First-principles data

[DFT-r2SCAN] magnetite (Fe3O4) (Fd-3m): lattice parameter a = 8.451 Å, density = 5.096 g/cc, mean NN distance = 1.962 Å, smallest first-neighbour distance of oxygen = 1.922 Å, longest O–X distance (X = first-shell neighbor) = 2.061 Å [experiment: a = 8.394 Å (magnetite, inverse spinel, Fe:O ratio 0.750), density 5.2 g/cm³ (magnetite, synthetic)]
[rVV10] Sb3GaSe4Te2 (Cm): lattice parameter a = 20.01 Å, b lattice parameter = 4.177 Å, c lattice constant = 7.107 Å, density = 5.638 g/cc, mean NN distance = 2.752 Å, β (conventional cell) = 93.86 degrees
[DFT-r2SCAN] TlNbO3 (R3m): lattice parameter a = 5.795 Å, c lattice constant = 7.149 Å, density = 8.273 g/cc, mean NN distance = 2.055 Å, mean nearest-neighbour (NN) distance of niobium for a coordination number of 3 = 1.875 Å
[DFT-r2SCAN] In5AlN6 (P3m1): lattice parameter a = 3.470 Å, c lattice constant = 16.93 Å, density = 6.441 g/cc, mean NN distance = 2.087 Å
[DFT-r2SCAN] tetragonal zircon BiVO4 (I41/amd), -0.8% biaxial strain in the (001) plane: lattice parameter a = 7.245 Å, c lattice constant = 6.475 Å, density = 6.330 g/cc, mean NN distance = 1.820 Å, smallest first-neighbour distance of bismuth = 2.364 Å, longest Bi–X distance (X = first-shell neighbor) = 2.518 Å [experiment: unstrained BiVO4 (dreyerite, I41/amd): density 6.25 g/cm³ (X-ray); unstrained BiVO4 (dreyerite, zircon type, I41/amd): a = 7.303, c = 6.458 Å]
[DFT-HSE06] RbMgBi (P4/nmm), -0.75% biaxial strain in the (110) plane: lattice parameter a = 4.967 Å, c lattice constant = 8.674 Å, density = 4.948 g/cc, mean NN distance = 3.247 Å, smallest first-neighbour distance of rubidium = 3.742 Å, longest Rb–X distance (X = first-shell neighbor) = 3.966 Å
[r2SCAN+D3(BJ)] BSe (Fmm2): lattice parameter a = 3.236 Å, c lattice constant = 5.595 Å, density = 4.543 g/cc, mean NN distance = 1.897 Å
[HSE06+D3] XeF2 (I4/mmm), at 4 GPa: lattice parameter a = 3.984 Å, c lattice constant = 6.920 Å, density = 5.119 g/cc, mean NN distance = 1.992 Å, smallest first-neighbour distance of fluorine = 1.992 Å, longest F–X distance (X = first-shell neighbor) = 1.992 Å [experiment: XeF2 (body-centred tetragonal, I4/mmm) at ambient pressure: density 4.32 g/cm³ (298 K); XeF2 (tetragonal, I4/mmm) at ambient pressure: a = 4.315, c = 6.99 Å (single crystal, X-ray and neutron diffraction)]
[DFT-r2SCAN] W5Mo4 (I4/mmm): lattice parameter a = 9.481 Å, c lattice constant = 3.162 Å, density = 15.23 g/cc, mean NN distance = 2.736 Å, smallest first-neighbour distance of molybdenum = 2.736 Å, longest Mo–X distance (X = first-shell neighbor) = 2.738 Å
[r2SCAN+D3(BJ)] LaBr2 (R3m), +1.2% biaxial strain in the (0001) plane: lattice parameter a = 4.159 Å, c lattice constant = 20.60 Å, density = 4.824 g/cc, mean NN distance = 3.052 Å, smallest first-neighbour distance of bromine = 3.052 Å, longest Br–X distance (X = first-shell neighbor) = 3.053 Å
[DFT-r2SCAN] ordered Cs1.5Rb0.5PdTe2 (C2), at 4 GPa: lattice parameter a = 8.841 Å, b lattice parameter = 10.67 Å, c lattice constant = 7.959 Å, density = 5.986 g/cc, mean NN distance = 3.027 Å, smallest first-neighbour distance of palladium = 2.626 Å
[DFT-r2SCAN] Ir5Ni (P4/mmm), -1% biaxial strain in the (110) plane: lattice parameter a = 2.707 Å, c lattice constant = 11.02 Å, density = 20.98 g/cc, mean NN distance = 2.616 Å, smallest first-neighbour distance of nickel = 2.550 Å, longest Ni–X distance (X = first-shell neighbor) = 2.707 Å
[DFT-HSE06] LuCuO2 (R-3m), -1% biaxial strain in the (10-10) plane: lattice parameter a = 3.457 Å, c lattice constant = 16.96 Å, density = 7.746 g/cc, mean NN distance = 1.915 Å, smallest first-neighbour distance of copper = 1.811 Å, longest Cu–X distance (X = first-shell neighbor) = 1.811 Å
[DFT-PBEsol] NbVF6 (I4/mmm), +3% biaxial strain in the (001) plane: lattice parameter a = 5.812 Å, c lattice constant = 7.883 Å, density = 3.216 g/cc, mean NN distance = 2.008 Å, smallest first-neighbour distance of fluorine = 1.968 Å, longest F–X distance (X = first-shell neighbor) = 2.063 Å
[DFT-r2SCAN] Si2Ge3C (Imm2), at 5 GPa: lattice parameter a = 3.621 Å, b lattice parameter = 10.97 Å, c lattice constant = 5.166 Å, density = 4.630 g/cc, mean NN distance = 2.112 Å, smallest first-neighbour distance of carbon = 1.976 Å
[rVV10] ordered Zr0.5Ti0.5Te2 (C2/m): lattice parameter a = 14.97 Å, b lattice parameter = 3.918 Å, c lattice constant = 6.820 Å, density = 6.043 g/cc, mean NN distance = 2.846 Å, β (conventional cell) = 116.8 degrees